{"formula": "monoclinic hafnium(IV) oxide", "case": "(N_O + Hᵢ) complex, on O bonded to 3 Hf at 2.08 Å on average, magnetization 1 μB per cell at charge +3 and 0 μB per cell at charge +2, not the lowest-energy form at charge +3", "xc": "r2SCAN", "remark": "it has rearranged away from the named sites; one charge is never the lowest (negative U); the pair isn't bound at some charges; one charge would lose its carrier to a band; the host itself traps this carrier about as well; this method missed its lab check", "(3+/2+) defect level above the top of the valence band [eV]": -0.10, "(3+/2+) defect level below the bottom of the conduction band [eV]": 4.68}
{"formula": "amorphous In-Ga-Zn-O (In:Ga:Zn = 1:2:1)", "xc": "r2SCAN", "remark": "a learned potential made the glass", "mean Bader charge on In [e]": 1.95, "mean Bader charge on Ga [e]": 1.95, "mean Bader charge on Zn [e]": 1.32, "mean Bader charge on O [e]": -1.31}
{"formula": "the Σ77 (8-23)[11-2] symmetric tilt grain boundary in fcc Cu", "xc": "r2SCAN", "remark": "this method missed its lab check", "specific grain boundary energy [J/m2]": 0.806, "excess volume per unit area [Å]": 0.17}
{"formula": "thermal ALD of CoSi2 on Si-terminated CoSi2(111) from CoCp(CO)2, then SiH2Cl2", "case": "doses: 10 Pa for 2 s then 100 Pa for 10 s, with 5 s purges", "xc": "a mean-field microkinetic model on optB88-vdW//rev-vdW-DF2 (worse than guessing on published processes)", "remark": "this model missed its lab check; growth from the precursor alone may be false; the model has no sink for the precursor's carbon, so any that stays limits growth; some by-products' volatility is assumed; self-limited growth, with solid C favoured", "net number of Co atoms deposited per unit area per cycle at 400 °C [atoms/nm²]": 0.41, "net number of Si atoms deposited per unit area per cycle at 400 °C [atoms/nm²]": 0.81}